{"compound": "NaYIn2Br6", "space_group": "R3", "system": "+3.6% shear strain between [0001] and [11-20]", "method": "r2SCAN meta-GGA", "strain energy per atom [meV atom⁻¹]": 0.974, "τ [GPa]": 0.250}
{"compound": "ZnTeO₄", "space_group": "P2/c", "system": "+3.6% biaxial strain in the (010) plane", "method": "DFT (PBEsol)", "strain energy per atom [meV atom⁻¹]": 22.02, "mean biaxial stress (tension positive) [GPa]": 8.447}